First-principles data

CuMo2O7 (P2/c) / DFT-HSE06 / calculated smallest direct gap 3.59 eV
Cu$_{3}$NbTe$_{4}$ (#121) / DFT-HSE06 / calculated smallest direct gap 0.80 eV / calculated band gap including spin-orbit coupling 0.34 eV
Cs$_{2}$HfF$_{6}$ (#164) / DFT-HSE06 / calculated smallest direct gap 9.38 eV / calculated band gap including spin-orbit coupling 9.36 eV / D$_{calc}$ 5.03 g/cc / energy above the convex hull of competing phases -44 meV/atom
Cu8Ga7IrO16 (P1) / DFT-HSE06 / calculated smallest direct gap 0.74 eV
distorted antiperovskite Ca$_{3}$AsN / DFT-HSE06 / calculated smallest direct gap 1.70 eV / calculated band gap including spin-orbit coupling 1.66 eV
Li4GeO4 (Cmcm) / DFT-HSE06 / calculated smallest direct gap 6.22 eV / calculated band gap including spin-orbit coupling 6.21 eV / D$_{calc}$ 3.19 g/cc / energy above the convex hull of competing phases -30 meV/atom
NdCuS$_{2}$ (#14) / DFT-HSE06 (remark: 4f levels left out) / calculated smallest direct gap 2.06 eV / calculated band gap including spin-orbit coupling 2.06 eV
chalcopyrite MgSnAs$_{2}$ / r²SCANh / calculated smallest direct gap 1.45 eV / calculated band gap including spin-orbit coupling 1.37 eV / D$_{calc}$ 4.43 g/cc / energy above the convex hull of competing phases -44 meV/atom
InGaSnO5 (P2/m) / DFT-HSE06 / calculated smallest direct gap 3.32 eV / calculated band gap including spin-orbit coupling 3.32 eV
Ag16Hg7TiSi8O32 (P1) / DFT-HSE06 / calculated smallest direct gap 1.63 eV
CaIn$_{2}$O$_{4}$ (#62) / DFT-HSE06 / calculated smallest direct gap 3.58 eV / D$_{calc}$ 6.31 g/cc / energy above the convex hull of competing phases 9 meV/atom; vs observed: band gap 3.2 eV (powder, approximate, RuO2-loaded photocatalyst)
Sr$_{4}$CaO$_{5}$ (#87) / DFT-HSE06 / calculated smallest direct gap 4.98 eV / D$_{calc}$ 4.75 g/cc / energy above the convex hull of competing phases 18 meV/atom